La2FeAlSe6 (space group Fm-3m) was studied in DFT-PBEsol, where its near-Fermi-level density of states (DOS, window half-width ≈ 0.2 eV) equals 0.652 states/eV per atom and its spin polarisation of the electronic states near the Fermi level equals -67.86 %.
tetragonal Mo4NiTi5 (space group #123) was studied in HISS, where its near-Fermi-level density of states (DOS, window half-width ≈ 0.2 eV) equals 0.990 states/eV per atom.
Within DFT-PBEsol, rhombohedral CrF6Ra (space group #166) is found to have a near-Fermi-level density of states (DOS, window half-width ≈ 0.2 eV) of 0.928 states/eV per atom, a spin polarisation of the electronic states near the Fermi level of 100 % and a maximum atom-resolved spin moment of 1.900 μ_B.
In the lab, MnS2 (pyrite, Pa-3) shows an ordered moment of 5 μB (for Mn). Within DFT-HSE06, MnS2 (space group P-3m1) is found to have a near-Fermi-level density of states (DOS, window half-width ≈ 0.2 eV) of 0.081 states/eV per atom, a spin polarisation of the electronic states near the Fermi level of 99.78 % and a maximum atom-resolved spin moment of 3.398 μ_B.
Within DFT-r2SCAN, beta-Ge2Mo (under biaxial strain of +2.4% in the (100) plane, other dimensions fixed) is found to have a near-Fermi-level density of states (DOS, window half-width ≈ 0.2 eV) of 0.212 states/eV per atom, an avg. Fermi velocity v_F of 3.895 10⁵ m/s, a strain energy E_s of 21.66 meV atom⁻¹ and a direction-averaged in-plane stress σ_ip (positive for tension) of 9.116 GPa.
Within rev-vdW-DF2, orthorhombic Ca2Ru2Zn (space group #71) is found to have a near-Fermi-level density of states (DOS, window half-width ≈ 0.2 eV) of 0.412 states/eV per atom.
monoclinic La4SbScSe2 (space group #10) was studied in DFT-HSE06, where its near-Fermi-level density of states (DOS, window half-width ≈ 0.2 eV) equals 0.531 states/eV per atom.
orthorhombic Ag2CaGa4Y (space group #38) was studied in LAK, where its near-Fermi-level density of states (DOS, window half-width ≈ 0.2 eV) equals 0.292 states/eV per atom.